harmonic transition-state theory on rev-vdW-DF2 gives CH₃CH(CH₃)OH* dissociation to CH₃CH(CH₃)O* + H* on CH₂CHCH₂/Rh(111) with 3.0 CH₂CHCH₂ species/nm² (simulation cell of 1.01 nm² in the surface plane) (remark: this method missed its lab check on clean surfaces' barriers; any barrier to entering the layer is left out; may be too fast, as any rise to the separated fragments isn't counted) a log₁₀ of the reaction probability per gas-surface collision at 300 °C, without blocking by the layer of -3.4.
harmonic transition-state theory on RPBE//rev-vdW-DF2 gives the reaction Ru(C6H6)(tmm)* → Ru(tmm)* + C6H6* on Ru(0001) precovered with 3.1 tmm per nm² (1.59 nm² cell, tmm: trimethylenemethane) (remark: no saddle, and the path may rise further; may be too fast, as any rise to the separated fragments isn't counted) a log₁₀ of the reaction probability per gas-surface collision at 300 °C, without blocking by the layer of -62.2.
harmonic transition-state theory on optB88-vdW//rev-vdW-DF2 gives H–H bond cleavage (H₂* → 2 H*) on Ir(211) at a Cp precoverage of 2.2 per nm² (simulation cell of 1.82 nm² in the surface plane) (remark: the same calculation in rev-vdW-DF2 missed its lab check on clean surfaces' barriers; any barrier to entering the layer is left out; the saddle is mainly another motion than the bond's breaking) a log₁₀ of the reaction probability per gas-surface collision at 300 °C, without blocking by the layer of -0.8.
harmonic transition-state theory on RPBE//rev-vdW-DF2 predicts that the reaction Mo(PhEt)2* → Mo(PhEt)* + PhEt* on Mo(110) precovered with 9.1 CO per nm² (1.75 nm² cell, PhEt: ethylbenzene) (remark: the path may rise further; any barrier to entering the layer is left out; only an estimate, as no saddle converged; may be too fast, as any rise to the separated fragments isn't counted) has a log₁₀ of the reaction probability per gas-surface collision at 300 °C, without blocking by the layer of -32.6.